{"compound": "M-phase (P21/c) Hf0.5Zr0.5O2 (010) film with 6 layers of metal ions and vacuum on both sides", "system": "1 × (2 N replacing 3 O) per 27 Å² on each of the two faces, Hf planes alternating with Zr planes", "method": "one-shot HSE06 on r2SCAN+rVV10 orbitals and geometries", "remark": "this method missed its lab check; the k-mesh can miss a band edge", "ionization energy (IE) from the bulk VBM to the higher of the two faces' vacuum levels [eV]": 6.96}